First-principles data

Ba2HgP2 (space group #139) / PBEsol+D3 / formation energy per atom: -0.79 eV/atom
LiCdAs (space group #186) / MS-B86bl / formation energy per atom: -0.43 eV/atom
ScIr2In (space group #123) / TPSS / formation energy per atom: -0.65 eV/atom
CsAuTe (space group #63) / r²SCAN+rVV10 / formation energy per atom: -0.75 eV/atom
ordered Bi2Te2Se0.5S0.5 (space group #10) / r²SCAN+D4 / formation energy per atom: -0.35 eV/atom
CdTlGaSe2Te2 (space group #5) / DFT-PBEsol / formation energy per atom: -0.32 eV/atom
Rb3LuBr4Cl2 (space group #2) / PET-OMat-S+D3(BJ) (machine-learned potential) / formation energy per atom: -2.21 eV/atom
PbSn2ZnS4 (space group #8) / r²SCAN+SOC / formation energy per atom: -0.58 eV/atom
Ba3Lu4O9 (space group R3) / r²SCAN+D3(BJ)-ATM (remark: doubtful: it includes the strain energy of another functional's geometry) / formation energy per atom: -3.54 eV/atom
Ca3Cd2 (space group #164) / r²SCAN+SOC / formation energy per atom: -0.25 eV/atom
MgScHf (space group #129) / optB88-vdW / formation energy per atom: -0.03 eV/atom
Sn5Si2C (space group Cmm2) / MACE-MPA-0 (machine-learned potential) (remark: doubtful: it relaxed to a cell whose proportions differ from the given one's by over 8%) / formation energy per atom: 0.31 eV/atom